r2SCAN on HSE06 geometries run on wurtzite ZnO, N at the O position, charge +1, spin 1, about C1 symmetry, nucleus: Zn with 3 O at 1.93 to 1.96 Å and 1 N at 2.01 Å, 2.01 Å from the atom with the most spin, mean of 2 alike (remark: this charge is never the stable one; the isotropic part lacks core polarization) finished: isotropic hyperfine coupling constant of ⁶⁷Zn = -20.5 MHz, Zn-67 anisotropic HFCC A_dip (A∥ = A_iso + 2A_dip) = 2.30 MHz
DFT-HSE06 run on InGaZnO4 (indium gallium zinc oxide) (P2/m), pair made of a missing In atom and N at the O position, Ga and Zn ordered in rows, charge 0, spin 1, on the In site with 6 O at a mean 2.19 Å and the O site with 1 Ga and 3 In at a mean 2.15 Å, about C1 symmetry, nucleus: Zn with 4 O at 1.94 to 2.19 Å and 1 N at 2.13 Å, 2.13 Å from the atom with the most spin (remark: the isotropic part lacks core polarization) finished: isotropic hyperfine coupling constant of ⁶⁷Zn = 23.8 MHz, Zn-67 anisotropic HFCC A_dip (A∥ = A_iso + 2A_dip) = 2.98 MHz
PBEsol on HSE06 geometries run on c-Si, pair made of a substitutional Zn impurity and a substitutional C impurity, charge -1, spin 1/2, about Cs symmetry, nucleus: Zn with 1 C at 2.12 Å and 3 Si at 2.42 to 2.53 Å, part of the defect, 2.51 Å from the atom with the most spin (remark: the isotropic part lacks core polarization) finished: isotropic hyperfine coupling constant of ⁶⁷Zn = -4.41 MHz, Zn-67 anisotropic HFCC A_dip (A∥ = A_iso + 2A_dip) = 6.73 MHz